First-principles data

Q: What does rVV10 give for Ga3In5Se4Te4 (Cm)?
A: The heat of formation is -0.35 eV atom⁻¹.

Q: What does PBEsol give for Ru5Si4Ta (P4/mmm) (remark: doubtful)?
A: The mean density of states in a window of roughly ±0.2 eV centred on EF is 0.333 states/eV per atom.

Task: estimate the r2SCAN result for a neutral K vacancy (site 1 of 2) in Cl6K2SbTl (R3) (supercell size: 30 atoms) (remark: doubtful: the moment doesn't fit the electron count, so bands are partly filled on this k-mesh).
Answer: net spin magnetization integrated over the cell 0.778 μ_B and highest spin moment of any atom 0.156 μ_B

Task: estimate the r2SCAN+rVV10 result for CuNb2Ti (P4mm).
Answer: atomic volume 16.0 Å3/atom

Task: estimate the SevenNet-l3i5 (machine-learned potential) result for C4Hf5N2Zr (C2/m).
Answer: bulk modulus B 237 GPa

Q: What does PBEsol+DMFT give for Zn at the Fe position in Al2FeMn (P4/mmm) (sublattice concentration 1/8)?
A: The highest long-lived on-site d-electron moment in the paramagnetic (PM) phase is 2.926 μ_B and the maximum instantaneous local moment of a d shell is 3.203 μ_B.

Q: What does HSE06 give for Zn at the Cd position in CdCs2S2 (Ibam) (sublattice concentration 1/6)?
A: The computed widest DOS gap near the Fermi level EF is 3.299 eV and the computed occupied-unoccupied gap is 3.299 eV.

Q: What does r2SCAN give for Pd8Al (I4/mmm)?
A: The lattice constant a is 8.285 Å, the unit-cell parameter c is 3.870 Å, the D_calc is 10.98 g/cm^3, the average nearest-neighbor distance ⟨dNN⟩ is 2.718 Å and the average distance from Pd to its 12 nearest neighbors is 2.757 Å.

Q: What does r2SCAN give for Fe2NiPd3 (C2/m) (remark: without LO-TO splitting)?
A: The top zone-centre optical mode is 230 cm^-1.

Task: estimate the HSE06 result for C at the P position in Cu3Mg2P (P63/mmc) (sublattice concentration 1/6) (remark: doubtful: it includes the strain energy of another functional's geometry).
Answer: substitution energy E_sub 3.87 eV

Q: What does r2SCAN give for Ge substituting for S (site 1 of 2) in 4H-ZnS (P63mc) (1 in 16)?
A: The lattice constant a is 3.800 Å, the unit-cell parameter c is 12.67 Å, the ⟨dNN⟩ (dopant site, 4-fold coordination) is 2.438 Å and the atomic volume change ΔΩ/Ω0 is 1.162 %.

Task: estimate the PBEsol result for Pb at the Ta position in MoNTa (P4/nmm) (sublattice concentration 1/8).
Answer: substitution energy E_sub 6.08 eV

Q: What does SevenNet-0 (machine-learned potential) give for AgFH5Sb (I4mm) (remark: doubtful: the cell and its end members may not have kept one structure)?
A: The mixing energy relative to AgSbF6 and AgSbH6 in the Fm-3m structure is 37.40 meV atom⁻¹.

Q: What does r2SCAN give for Zr substituting for Mg in AlB2-type MgB2 (P6/mmm) (4.17% Zr)?
A: The mean density of states in a window of roughly ±0.4 eV centred on EF is 0.202 states/eV per atom.

Q: What does PBEsol give for La2AlGa (Cmcm)?
A: The atomic volume is 24.7 Å3/atom.

Task: estimate the MACE-MPA-0 (machine-learned potential) result for a neutral Ge vacancy (5-fold site) in Ca2CuGe3Pt4 (P-4m2) (30-atom supercell, referenced to the pure elements).
Answer: formation energy 1.58 eV